DFT results

Mg/W co-doped tetragonal HfO$_{2}$ (P42/nmc) with 6.25% Mg and 6.25% W on the cation sites, cell and ions relaxed to zero stress, single Hf$_{28}$Mg$_{2}$W$_{2}$O$_{64}$ SQS cell
functional: r2SCAN+rVV10
remark: the tetragonal cell is distorted, and is tetragonal only on average
mean Bader charge of Mg: 1.77 e
mean Bader charge of Hf: 2.73 e
mean Bader charge of W: 3.14 e
mean Bader charge of O: -1.35 e